Simulation summary

- Mo3Si [Pm-3n], H trapped at a vacancy of Si, H next to 3 Mo, including the vacancy's formation, H taken from H2 gas, removed Si referred to the pure element: RPBE on rescaled r2SCAN geometries (remark: not checked against measurements) solution energy without ZPE correction 3.33 eV, impurity solution energy after r2SCAN zero-point correction 3.36 eV
- NiSi [#62], one P atom captured by the Ni monovacancy, P with 5 Ni and 3 Si neighbors, one Si leaving its site to form the antisite Si_Ni, incl. vacancy formation, μ_P from PH3 consumed and H2 released, μ_Ni from pure Ni: r2SCAN+rVV10 on rescaled r2SCAN geometries (remark: not checked against measurements) solution energy without ZPE correction 2.73 eV, impurity solution energy after r2SCAN zero-point correction 2.55 eV
- CuAl2 [#140], Co atom occupying an Al lattice site, element-rich limits at μi = μi(pure element) or where a vacancy formation energy reaches zero, other compounds neglected: PBEsol on r2SCAN geometries (remark: not checked against measurements) heat of solution of bulk cobalt at the Cu-rich limit 0.50 eV, heat of solution of bulk cobalt at the Al-rich limit 0.76 eV
- CoAl [Pm-3m], B trapped at a vacancy of Al, B next to 8 Co and 6 Al, including the vacancy's formation, B taken from B2H6 with release of H2, removed Al referred to the pure element: PBEsol on rescaled r2SCAN geometries (remark: not checked against measurements; run without spin, though r2SCAN would give the crystal moments) solution energy without ZPE correction 1.97 eV, impurity solution energy after r2SCAN zero-point correction 1.57 eV
- TiSi2 [#70], W atom occupying a Si lattice site: RPBE on r2SCAN geometries (remark: not checked against measurements) solution energy of W relative to bulk W and bulk Si 1.91 eV
- MoSi2 [I4/mmm], Ti on Si's site, rich limits set by the pure elements or spontaneous vacancies, ignoring other compounds: r2SCAN (remark: not checked against measurements; may not be converged with the cell's size) heat of solution of bulk titanium at the Mo-rich limit 0.13 eV, heat of solution of bulk titanium at the Si-rich limit 0.84 eV
- borophosphosilicate glass with three B and two P to 14 Si (modelled as Si28B6P4O75), one H2 molecule, at one cell's lowest site, centred 2.98 Å from the nearest atom of the undisturbed glass, closest contact H to O 2.73 Å: r2SCAN on r2SCAN+rVV10 geometries (remark: not checked against measurements; the glass is a bond-switching model) ΔE_sol (free gas → dissolved state, negative if exothermic) -0.03 eV
- carbon-bridged OSG (SiCOH) with bridging CH2:O = 1:3 (model Si32C16O48H32), one Cl2 molecule, at the minimum-energy site of one simulation cell, centre 3.25 Å from the closest atom of the guest-free glass, closest contact Cl···O = 2.90 Å: rev-vdW-DF2 on r2SCAN+rVV10 geometries (remark: not checked against measurements; the glass is a bond-switching model; for the intact gas, which may also react with the glass) ΔE_sol (free gas → dissolved state, negative if exothermic) -0.63 eV
- added Na atom in a-MgSiO3, charge +1, Fermi level at the gap centre, ⟨lowest-energy site⟩ averaged over the simulation cells: HSE06 on r2SCAN geometries (remark: not checked against measurements; a learned potential made the glass; the glass settled further in some cells) dissolution energy with respect to a free Na atom -3.45 eV
- low-k organosilicate glass (SiCOH) with a 1:1 CH3:Si ratio (Si22C22O33H66 supercell), one Ar atom, at the minimum-energy site of one simulation cell, centre 2.87 Å from the closest atom of the guest-free glass, closest contact Ar···H = 2.94 Å: r2SCAN on r2SCAN+rVV10 geometries (remark: not checked against measurements; the glass is a bond-switching model) ΔE_sol (free gas → dissolved state, negative if exothermic) -0.05 eV
- organosilicate glass (SiCOH) in porous form (methyl:Si = 2:3, cell formula Si27C18O45H54), one CH4 molecule, lowest-energy site in one cell, centered 2.91 Å from the nearest atom of the pristine glass, shortest H–H contact 2.51 Å: r2SCAN on r2SCAN+rVV10 geometries (remark: not checked against measurements; the glass is a bond-switching model) ΔE_sol (free gas → dissolved state, negative if exothermic) -0.08 eV
- TiO2 with an amorphous structure, one H2 molecule, at the minimum-energy site of one simulation cell, centre 2.57 Å from the closest atom of the guest-free glass, closest contact H···O = 2.33 Å: r2SCAN on r2SCAN+rVV10 geometries (remark: not checked against measurements; a learned potential made the glass) ΔE_sol (free gas → dissolved state, negative if exothermic) 0.11 eV
- RuTi [#221], W atom occupying a Ti lattice site: RPBE on r2SCAN geometries (remark: not checked against measurements) solution energy of W relative to bulk W and bulk Ti 1.71 eV
- added Rh atom in a-Ta50C25N25, seeded in the largest open-volume sites and relaxed, site-averaged: RPBE on r2SCAN geometries (remark: not checked against measurements; a learned potential made the glass; the glass settled further at some sites) solution energy relative to bulk Rh 0.08 eV
- TiAlN2 [#141], Ag atom occupying a Ti lattice site, ordered alloy: r2SCAN (remark: not checked against measurements) solution energy of Ag relative to bulk Ag and bulk Ti 6.48 eV
- added Cd atom in a-SiO2, net charge 0, mean of per-cell minimum-energy sites: HSE06 on r2SCAN geometries (remark: not checked against measurements; a learned potential made the glass) dissolution energy with respect to a free Cd atom 0.15 eV
- RhAl [Pm-3m], F trapped at a vacancy of Al, F next to 8 Rh and 6 Al, including the vacancy's formation, F taken from HF with release of H2, removed Al referred to the pure element: PBEsol on rescaled r2SCAN geometries (remark: not checked against measurements) solution energy without ZPE correction 4.26 eV, impurity solution energy after r2SCAN zero-point correction 4.17 eV
- HfN [#225], Pt atom occupying a N lattice site: RPBE on r2SCAN geometries (remark: not checked against measurements) Pt impurity formation energy, referenced to bulk Pt and N2 5.29 eV
- added Mo atom in a-Ni55W45, seeded in the largest open-volume sites and relaxed, site-averaged: PBEsol on r2SCAN geometries (remark: not checked against measurements; a learned potential made the glass) solution energy relative to bulk Mo 0.65 eV
- an extra Cu atom in hydrogenated amorphous silicon, with 10% H, charge -1, Fermi level at mid-gap, mean over cells' lowest sites: HSE06 on r2SCAN geometries (remark: not checked against measurements; a learned potential made the glass; the glass settled further in some cells) dissolution energy with respect to a free Cu atom -2.72 eV
- VN [#187], Cu atom occupying a N lattice site: r2SCAN (remark: not checked against measurements) Cu impurity formation energy, referenced to bulk Cu and N2 8.90 eV
- Fe [#229], N bound to a monovacancy, ferromagnetic state, N–Fe coordination number 5, including the cost of creating the vacancy, N from gaseous N2: r2SCAN on rescaled RPBE geometries (remark: not checked against measurements; this functional tends to overestimate metals' moments) solution energy without ZPE correction 1.38 eV, E_sol incl. RPBE ZPE 1.39 eV
- Ti5Si3 [#193], Pt atom occupying a Ti lattice site, lowest-energy inequivalent site: optB86b-vdW on r2SCAN geometries (remark: not checked against measurements; a lower electronic state may exist) solution energy of Pt relative to bulk Pt and bulk Ti 0.41 eV
- Zr [P63/mmc], N trapped at a vacancy, N next to 5 Zr, including the vacancy's formation, N taken from NH3 with release of H2: RPBE on rescaled r2SCAN geometries (remark: not checked against measurements; a site further from the vacancy may bind it more) solution energy without ZPE correction -0.03 eV, impurity solution energy after r2SCAN zero-point correction -0.45 eV
- TiC [#225], Co atom occupying a Ti lattice site, element-rich limits at μi = μi(pure element) or where a vacancy formation energy reaches zero, other compounds neglected: RPBE on r2SCAN geometries (remark: not checked against measurements) heat of solution of bulk cobalt at the Ti-rich limit 2.82 eV, heat of solution of bulk cobalt at the C-rich limit 2.32 eV
- added Na atom in a-Ga2O3, charge +1, Fermi level at the gap centre, ⟨lowest-energy site⟩ averaged over the simulation cells: r2SCAN (remark: not checked against measurements; a learned potential made the glass) solution energy relative to bulk Na -3.12 eV, dissolution energy with respect to a free Na atom -4.20 eV
- hydrogenated amorphous SiCN with 39 atomic percent hydrogen (simulated as Si36N22C28H54), one triplet O2 molecule, at the minimum-energy site of one simulation cell, centre 2.89 Å from the closest atom of the guest-free glass, closest contact O···H = 2.73 Å: rev-vdW-DF2 on r2SCAN+rVV10 geometries (remark: not checked against measurements; the glass is a bond-switching model; the search can miss sites where the gas takes an electron or reacts) ΔE_sol (free gas → dissolved state, negative if exothermic) -0.29 eV
- added Ru atom in a-Al3O3N, charge -1, Fermi level at the gap centre, ⟨lowest-energy site⟩ averaged over the simulation cells: PBEsol on r2SCAN geometries (remark: not checked against measurements; a learned potential made the glass) solution energy relative to bulk Ru 5.56 eV, dissolution energy with respect to a free Ru atom -2.20 eV
- Li interstitial defect in hydrogenated a-C with 36 at.% H, charge +1, Fermi level at the gap centre, ⟨lowest-energy site⟩ averaged over the simulation cells: HSE06 on r2SCAN geometries (remark: not checked against measurements; the glass is a bond-switching model) dissolution energy with respect to a free Li atom -1.49 eV
- Re [P63/mmc], Ti on Re's site: optB86b-vdW on r2SCAN geometries (remark: not checked against measurements) solution energy of Ti relative to bulk Ti 0.20 eV
- a-SiOC (9 at.% C, H-free, Si42C10O64 supercell), one Cl2 molecule, at the minimum-energy site of one simulation cell, centre 3.28 Å from the closest atom of the guest-free glass, closest contact Cl···O = 2.73 Å: r2SCAN+rVV10 (remark: not checked against measurements; the glass is a bond-switching model; for the intact gas, which may also react with the glass) ΔE_sol (free gas → dissolved state, negative if exothermic) -0.68 eV, solution-energy zero-point correction ΔE_ZPE 0.02 eV
- an extra Zn atom in amorphous SiO2 of ordinary density, built by bond switching, charge 0, mean over cells' lowest sites: PBEsol on r2SCAN geometries (remark: not checked against measurements; the glass is a bond-switching model) solution energy relative to bulk Zn 1.54 eV, dissolution energy with respect to a free Zn atom -0.04 eV